{"compound": "amorphous In2O3", "system": "In atom (bonded to 5 O at 2.06 to 2.26 Å), defect-free, quenched sample 6", "method": "LAK on r2SCAN geometries", "remark": "such values missed their lab check, which had only other elements; a learned potential made the glass", "nuclear quadrupole interaction constant C_Q(¹¹⁵In) [MHz]": 90}
{"compound": "amorphous indium gallium oxide with an atomic In:Ga ratio of 1:2", "system": "In atom (with a share of the trapped electrons; neighbours O at 2.11, 2.13, 2.16 and 2.30 Å; nearest metal In at 2.77 Å; 2.87 Å from the defect) at interstitial H (charge -1; as a hydroxyl; nearest metals Ga at 2.4 Å, Ga at 2.4 Å, Ga at 2.5 Å, Ga at 2.7 Å and In at 2.9 Å)", "method": "DFT (r2SCAN)", "remark": "such values missed their lab check, which had only other elements; a learned potential made the glass; metals trap two of the electrons, and in HSE06 such forms are almost never as stable as charge +1; includes a lasting rearrangement of the glass; the sign means little, as η is near 1", "nuclear quadrupole interaction constant C_Q(¹¹⁵In) [MHz]": -198, "EFG asymmetry parameter η": 0.92}